With r²SCAN+U shifted to the HSE06 gap, we obtain for CoCaGeO4 [#62] a direct absorption edge (α = 1 μm⁻¹) of 4.92 eV, a calculated absorption onset relative to the band gap of 0.92 eV, a direct absorption edge (α = 10 μm⁻¹) of 5.69 eV, a coefficient of direct absorption for 589 nm light of 0.00 per μm and a η_max of an ideal 0.5 μm thick solar cell (direct transitions only) of 0.0 %.
Calculations on C6H10CuN2O6S [#2] with r²SCAN+rVV10 shifted to the HSE06 gap yield a direct absorption edge (α = 1 μm⁻¹) of 4.05 eV, a calculated absorption onset relative to the band gap of 0.46 eV, a direct absorption edge (α = 10 μm⁻¹) of 4.11 eV, a coefficient of direct absorption for 589 nm light of 0.00 per μm and a η_max of an ideal 0.5 μm thick solar cell (direct transitions only) of 0.1 %.